Simulation summary

When the L11 AgPt(11-20) surface [#166] (9.7 Å film) is calculated with GGA-PBEsol (remark: doubtful), the D(E) averaged from about 0.2 eV below to about 0.2 eV above EF is 0.491 states/eV per atom.
When the hexagonal La2O3(0001) surface [#164] (18.1 Å film) is calculated with HSE06@PBE, the ionization potential (IP) is 6.58 eV.